Calculated properties

At the RPA@r²SCAN level, tetragonal InSnP (space group #107) (remark: doubtful: it includes the strain energy of another functional's geometry) shows a heat of formation of 0.15 eV atom⁻¹. According to r²SCAN, Y2Pt4CdGa (space group P-3m1) has a heat of formation of -1.03 eV atom⁻¹. According to r²SCAN-L, SrY2S3 (space group P-3m1) (started as P-3m1 (form 1)) has a cell volume per atom of 22.6 Å³/atom. At the HSE level, orthorhombic MnRh2WO8 (space group #65) shows a net spin moment of 0.25 μ_B/atom.